First-principles data

- ZnO, Pt_Zn, charge +1, spin 1/2, about Cs symmetry, nucleus: Zn with 4 O at 1.96 to 1.97 Å, 3.51 Å from the atom with the most spin, mean of 2 alike: PBEsol on HSE06 geometries CQ(⁶⁷Zn) 3.70 MHz, N↑ − N↓ in the atom's Voronoi cell 0.011 electrons
- ZnGaInO4 in P2/m, No. 10, Si_Ga-V_Ga pair, Ga and Zn ordered in rows, charge -1, spin 1/2, about C1 symmetry, nucleus: Zn with 4 O at 1.97 to 2.00 Å, 2.0 Å from the atom with the most spin: DD-PBE0 on HSE06 geometries (remark: this charge is never the stable one) CQ(⁶⁷Zn) 10.2 MHz, N↑ − N↓ in the atom's Voronoi cell 0.002 electrons